Simulation summary

Q: What does r2SCAN on r2SCAN+rVV10 geometries give for a surface Cu atom (bonded to 8 Cu, and to N of the adsorbate; 0.1 Å above the adsorbate-free surface's top heavy atom; one of 3 alike) beside intact adsorbed N2O on clean Cu(100) (adsorbed at an areal density of 0.99/nm²) (remark: at best metastable, as a reacted form is lower)?
A: The Cu Bader charge (ground state) is 0.22 e, the atoms-in-molecules (AIM) charge on Cu with the core vacancy present and its charge counted is 0.69 e and the initial-state Cu 2p3/2 CLS range over like atoms (max − min) is 0.26 eV.